Computed values

amorphous InGaZnO4 (a-InGaZnO4), mean spectrum of 8 random O atoms, defect-free, quenched sample 4, 1 eV broadening, energy scale calibrated to ZnO's measured peak by LAK with a full core hole on r²SCAN geometries (remark: such values missed their lab check; a learned potential made the glass) → O K-edge XANES onset energy at σ = 0.25 Mb 532.01 eV, center of gravity of the O K-edge absorption from 528 to 548 eV 538.58 eV, O K-edge XAS peak position (only peak) 534.2 eV